First-principles data

Si in LAU-type silica with 0 Ge by PBE-D3 -> energy released on binding H2O 29.3 kJ/mol, energy released on binding CH3CN 58.2 kJ/mol, Df 3.3 Å